Calculated properties

| compound | space group | case | method | result |
|---|---|---|---|---|
| ZnSeF(100) | C2, monoclinic | 6.8 Å thick | SevenNet-l3i5 (machine-learned potential) | E_surf 0.09 J/m^2 |
| YPdCd | P-62m | - | DFT (r2SCAN) | electronic DOS in a window of about ±0.4 eV centered on the Fermi energy 0.665 states/eV per atom |